Computed values

- ordered Sn0.25Si0.75 in P3m1: PBE D_calc 3.518 g/cm3, ⟨dNN⟩ 2.438 Å, a 4.054 Å, lattice parameter c 6.732 Å, mean distance between the tin site and the 4 closest atoms 2.566 Å
- Y3ScCu4 in Im-3m, +0.5% biaxial strain parallel to (111): PBEsol calculated energy band gap 0.00 eV
- K6ZnSe4 in P6_3mc: PBE atomic volume 33.4 Å^3/atom
- Sc2InAl3N6 in Amm2: PET-MAD-S 1.6 (machine-learned potential) isotropic shear modulus μ (Hill approximation) 157.8 GPa, Young's modulus E in the Hill approximation 380.4 GPa, polycrystalline Poisson's ratio ν (Hill average) 0.206, longitudinal sound velocity vl (polycrystalline) 9.174 km s⁻¹, shear sound speed (polycrystalline) 5.585 km s⁻¹, θD from the mean sound velocity 849.3 K
- CsCl-type YAg: MACE-MPA-0 (machine-learned potential) longitudinal sound velocity vl (polycrystalline) 3.889 km s⁻¹, shear sound speed (polycrystalline) 2.111 km s⁻¹, θD from the mean sound velocity 241.9 K
- ZrTa3Si4 in Cmc21: MACE-MPA-0 (machine-learned potential) atomic volume 15.7 Å^3/atom
- LiAgGeS3 in P2_1, +1% biaxial strain parallel to (001): PBE a 6.898 Å, unit-cell edge length b 6.436 Å, lattice parameter c 6.876 Å, D_calc 3.552 g/cm3, ⟨dNN⟩ 2.311 Å, min. Li–1NN distance 2.432 Å
- W2TeO9 in Cmmm: HSE06@PBE calculated energy band gap 2.25 eV